With r2SCAN, we obtain for an In atom (bonded to 5 O; 3.19 Å from the defect) at interstitial H (charge -1; as H on metal; nearest metals In at 1.9 Å, In at 2.0 Å, Zn at 2.3 Å, Zn at 2.8 Å and In at 3.2 Å) in amorphous mixed oxide of indium, gallium and zinc in the atomic proportions 3:1:2 (remark: not checked against measurements; a learned potential made the glass; usually not the lowest form at this charge; without the cell's charged background, about 0.2 eV higher per unit of positive charge; with the core hole its sign may differ) an initial-state In 1s binding-energy shift (relative to its element's mean in the defect-free film) of -0.04 eV and an initial-state In 1s binding-energy shift (relative to the same atom without the defect) of -0.10 eV.
With r2SCAN, we obtain for an In atom (bonded to 4 O; to 5 O without the defect; 3.31 Å from the defect) at an O vacancy with one H 2.7 Å away (charge -1; as H on metal; the missing O was bonded to 2 In and 1 Zn; the metals nearest to the vacant site are Zn at 1.7 Å, In at 1.7 Å, In at 2.3 Å, Zn at 3.2 Å and In at 3.3 Å) in amorphous InGaZnO4 of low density (5.53 g/cm³) (remark: not checked against measurements; a learned potential made the glass; metals trap two of the electrons, and in HSE06 such forms are almost never as stable as charge +1; without the cell's charged background, about 0.2 eV higher per unit of positive charge; with the core hole its sign may differ) an initial-state In 1s binding-energy shift (relative to its element's mean in the defect-free film) of 0.48 eV and an initial-state In 1s binding-energy shift (relative to the same atom without the defect) of -0.01 eV.
Calculations on an In atom (bonded to 5 O and 1 H; to 6 O without the defect; 2.18 Å from the defect) at an O vacancy holding one H (charge +1; as H on metal; the missing O was bonded to 3 In and 1 Ga; nearest metals Ga at 2.0 Å, In at 2.1 Å, In at 2.2 Å, In at 2.4 Å and In at 3.6 Å) in amorphous In-Ga oxide (In:Ga = 3:1) with r2SCAN (remark: not checked against measurements; a learned potential made the glass; without the cell's charged background, about 0.2 eV higher per unit of positive charge; with the core hole its sign may differ) yield an initial-state In 1s binding-energy shift (relative to its element's mean in the defect-free film) of 0.20 eV and an initial-state In 1s binding-energy shift (relative to the same atom without the defect) of 0.45 eV.
Calculations on an In atom (bonded to 5 O and 1 H; to 5 O without the defect; 1.90 Å from the defect) at interstitial H (charge -1; as H on metal; nearest metals In at 1.8 Å, In at 1.9 Å, In at 2.8 Å, Ga at 3.1 Å and In at 3.5 Å) in amorphous mixed oxide of indium, gallium and zinc in the atomic proportions 5:1:6 with r2SCAN (remark: not checked against measurements; a learned potential made the glass; usually not the lowest form at this charge; includes a lasting rearrangement of the glass; without the cell's charged background, about 0.2 eV higher per unit of positive charge; with the core hole its sign may differ) yield an initial-state In 1s binding-energy shift (relative to its element's mean in the defect-free film) of -0.35 eV and an initial-state In 1s binding-energy shift (relative to the same atom without the defect) of -0.73 eV.